DFT results

Q: What does r²SCAN+rVV10 give for CsAgRu2O6 (P-31m)?
A: The density is 5.35 g/cm³ and the cohesive energy is 4.48 eV/atom.

Task: estimate the DFT-PBE result for monoclinic Pd7Ga3 (#12).
Answer: formation energy -0.6 eV per atom

Q: What does DFT-r2SCAN give for 1T-Sc2CCl2?
A: The net magnetic moment is 0.0 μB per atom.

Q: What does DFT-r2SCAN give for NaCaGa2Sn2 (P63/mmc)?
A: The bulk modulus is 34 GPa.

Q: What does r²SCAN+rVV10 give for triclinic RbAu2IBr6 (#1)?
A: The density is 5.35 g/cm³, the energy above competing phases is 48 meV/atom and the cohesive energy is 2.40 eV/atom.

Task: estimate the DFT-r2SCAN result for hexagonal Pd6AuCd (#187).
Answer: density 12.51 g/cm³, energy above competing phases 9 meV/atom, cohesive energy 3.81 eV/atom and states at Fermi level 0.80 per eV per atom

Task: estimate the r²SCAN+rVV10 result for double perovskite Ca2MnReO6 (P21/c).
Answer: net magnetic moment 0.0 μB per atom

Task: estimate the r²SCANh result for rhombohedral LiLu2TaO6 (#146).
Answer: formation energy -3.4 eV per atom